First-principles data

With TASK, we obtain for a (111)-oriented surface of lithium hexahydridoplatinate(IV) in No. 225 (thickness t = 3.8 Å) a valence band maximum below the vacuum level of 6.7 eV.